First-principles data

trigonal CaBeZn2S4 (P3m1) | PBEsol (remark: without LO-TO splitting) | top zone-centre optical mode: 585 cm-1
Mg4S2SeTe (C2/m) | PBEsol (remark: doubtful) | conduction-band effective mass: 0.29 mₑ
rhombohedral Mo3N (R-3c) | HSE06 | cell volume per atom: 13 Å³/atom
tetragonal MgZn4Se2Te3 (I-4m2), under uniaxial strain of +2.4% in the [001] direction, other dimensions fixed | PBEsol | strain energy: 2.972 meV/atom | uniaxial stress (+ tensile, − compressive): 1.605 GPa
Cd3Sn3S4Se2 (P3m1) | PET-OMat-S (machine-learned potential) | shear modulus (VRH average): 20.24 GPa | modulus of elasticity (Hill average): 54.23 GPa | elastic modulus C11: 82.23 GPa | elastic modulus C12: 41.99 GPa | elastic modulus C13: 43.85 GPa | elastic modulus C33: 83.74 GPa
RbAu3Si (R3m), +1% biaxial strain in the (11-20) plane | PBEsol | softest optical mode frequency at q = 0 (negative if unstable): 15.22 cm-1
tetragonal Cd2SnSiAs4 (I-4) | PET-OMAD-S (machine-learned potential) | softest optical mode frequency at q = 0 (negative if unstable): 40.83 cm-1 | lattice thermal conductivity (κ_xx + κ_yy + κ_zz)/3 at 300 K: 5.339 W/(m K) | basal-plane (⊥ c) lattice thermal conductivity at T = 300 K: 5.586 W/(m K) | lattice thermal conductivity in the c direction at 300 K: 4.846 W/(m K) | isotopically pure lattice thermal conductivity κ_pure at 300 K, averaged over x, y and z: 5.408 W/(m K)
orthorhombic BaMgAuGa2 (Imm2) | r2SCAN | heat of formation: -0.6 eV/atom